Task: estimate the r2SCAN result for BeMg3SeTeS2 (Cm) (+1.6% uniaxial strain along [010]) (remark: without LO-TO splitting).
Answer: highest Γ-point phonon frequency 485 1/cm

Q: What does PBEsol give for Lu2S (P4/nmm, tetragonal)?
A: The DOS near E_F (about ±0.2 eV) is 0.621 states/eV per atom, the Hill-averaged shear modulus G_H is 47.13 GPa, the Hill-averaged Young's modulus is 117.3 GPa, the c11 is 136.3 GPa, the c12 is 74.23 GPa and the c13 is 48.59 GPa.

Task: estimate the PET-OMat-S (machine-learned potential) result for RhNa2 (Fm-3m, cubic) (remark: without LO-TO splitting).
Answer: highest Γ-point phonon frequency 161 1/cm

Q: What does r2SCAN give for Na3AlAs2 (Ibam)?
A: The formation energy per atom is -0.66 eV/atom.